Simulation summary

Crystal & Theory & Remark & Activation barrier from the adsorbed reactant [eV] \\
\hline
cleavage of chlorine from surface-bound SiClF, with SiF and Cl both staying adsorbed, on C54-TiSi2(111) terminated by silicon & RPBE//rev-vdW-DF2 & the saddle has no imaginary mode on a rigid slab; the surface itself rearranges & 0.75 \\
cleavage of hydrogen from surface-bound CH3CC, with CH2CC and H both staying adsorbed, on RuAl(100) terminated by aluminum & optB88-vdW//rev-vdW-DF2 & the same calculation in rev-vdW-DF2 missed its lab check & 1.53 \\